At the HSE06 hybrid DFT level, Mg19SbCN9S2 (space group P63/mmc) shows a calculated energy band gap of 0.94 eV.
According to r2SCAN meta-GGA, NbV2Ga (space group Fm-3m) has a rigidity modulus of 77 GPa and an elastic modulus of 196 GPa.
According to r²SCAN+rVV10, Y2ZrGeTe6 (space group P2) has a density ρ of 5.63 g/cc, an E_compound − E_competing phases of 47 meV per atom and a cohesion energy of 4.51 eV per atom.
According to r2SCAN meta-GGA, Mo2Mn2CuAl2B2 (space group Cmmm) has a magnetic moment of 0.00 Bohr magnetons per atom.
At the r²SCAN+U level, Cu6B12O25 (space group P1) shows a calculated direct band gap of 1.58 eV.
At the r2SCAN meta-GGA level, AlTiN2 (space group R-3m) shows a formation energy from the elements of -1.57 eV per atom.
According to r²SCAN+U, ZnInMoO4 (space group Imma) has a formation energy from the elements of -1.82 eV per atom.
At the r2SCAN meta-GGA level, V3Fe4Ga (space group Im-3m) shows a K_0 of 127 GPa.
According to r2SCAN meta-GGA, the (130) surface of CaSiO3 (space group Imma) has a surface formation energy of 1.01 J/m^2.
At the an optimally tuned hybrid (PBE-based) level, Ba4SiP4 (space group P-43n) shows a tuned short-range exact-exchange mixing parameter of 22.8 % and a spatial spread of the Wannier orbital on which the hybrid functional is tuned of 5.71 Å².
At the r2SCAN meta-GGA level, the BiCr2O5 (010) surface (space group P21/c) (remark: may be polar) shows a surface formation energy of 1.16 J/m^2.
According to r²SCAN+U, NiIr2O5 (space group Cm) has a magnetic moment of 0.04 Bohr magnetons per atom.